Calculated properties

When cubic Ga4GeS4 [#205] (temperature: 500) is calculated with Boltzmann equation in r²SCAN+rVV10, the directionally averaged lattice thermal conductivity κ_L at 500 K from the r2SCAN phonon BTE is 5.01 W/m·K, the minimum principal component of κ_ph(500 K) from the BTE at the r²SCAN level is 5.01 W/m·K, the ratio of largest to smallest principal lattice thermal conductivity at 500 K from the phonon Boltzmann equation at the r²SCAN level is 1.00, the ⟨Γ/ω⟩ (phonon BTE, r2SCAN, 500 K) is 1.17 % and the off-diagonal fraction κ_OD/κ_L at 500 K (BTE, r2SCAN) is 6.30 %. We ran Boltzmann equation in r²SCAN on Zn2GeSiP4 [I-4] (temperature: 500) and found that its directionally averaged lattice thermal conductivity κ_L at 500 K from the r2SCAN phonon BTE is 16.76 W/m·K, its minimum principal component of κ_ph(500 K) from the BTE at the r²SCAN level is 16.36 W/m·K, its ratio of largest to smallest principal lattice thermal conductivity at 500 K from the phonon Boltzmann equation at the r²SCAN level is 1.04, its ⟨Γ/ω⟩ (phonon BTE, r2SCAN, 500 K) is 1.37 % and its off-diagonal fraction κ_OD/κ_L at 500 K (BTE, r2SCAN) is 0.82 %.